Simulation summary

r2SCAN gives the (10-10) surface plane of CuAuO2 [P63/mmc, #194] (7.7 Å thin film) a surface energy γ of 0.62 J/m².
r2SCAN gives the (110) surface plane of HfCoNiGa [F-43m, #216] (6.3 Å thin film) a surface energy γ of 2.05 J/m².
r2SCAN+D3(BJ) predicts that the (010) surface plane of Ga2GeO5 [Cmcm, #63] (9.8 Å thin film) (remark: doubtful: it includes the strain energy of another functional's geometry) has a surface energy γ of 1.38 J/m².
r2SCAN predicts that the (100) surface of BeCd3S4 [I-42m] (11.2 Å film) has a surface energy γ of 1.14 J/m².
r2SCAN predicts that the (100) surface of ZrS [P4/nmm] (8.9 Å film) has a surface energy γ of 1.31 J/m².
BEEF-vdW predicts that the (001) surface plane of Cr2Ta2C3 [C2/m, #12] (9.7 Å thin film) (remark: doubtful: it includes the strain energy of another functional's geometry) has a surface energy γ of 2.30 J/m².
r2SCAN gives the (110) surface plane of Sr2MgZn [Fm-3m, #225] (8.4 Å thin film) a surface energy γ of 0.54 J/m².
PBEsol predicts that the (110) surface plane of CrRu5Al4 [P4/mmm, #123] (6.3 Å thin film) has a surface energy γ of 2.62 J/m².
MS-PBEl gives the (010) surface plane of Ba4Ag2N [P21/m, #11] (11.5 Å thin film) (remark: doubtful: it includes the strain energy of another functional's geometry) a surface energy γ of 0.28 J/m².
PBEsol gives the (010) surface plane of TaRh2 [Cmcm, #63] (11.9 Å thin film) a surface energy γ of 2.88 J/m².
r2SCAN gives the (110) surface plane of TiTaNb2N4 [P4mm, #99] (10.8 Å thin film) a surface energy γ of 1.41 J/m².
r2SCAN+rVV10 gives the (110) surface of TaRu2In [P4/mmm] (6.7 Å film) a surface energy γ of 2.51 J/m².